Computed values

monoclinic ordered Zr₀.₅Ti₀.₅O₂(010) slab (P2₁/m), slab thickness = 5.8 Å
functional: PBEsol
EA: 3.50 eV

In3As2Sb (I-4m2), (100) surface, 8.9 Å film
functional: PBE
EA: 3.97 eV

monoclinic lanthanum yttrium scandium oxide (LaYSc₂O₆) (Cm), (010) face, slab thickness = 5.2 Å
functional: LDA
EA: 1.82 eV

tetragonal chromium niobium oxide (CrNbO₄) (I-4m2), (100) face, slab thickness = 3.9 Å
functional: PBEsol
EA: 4.60 eV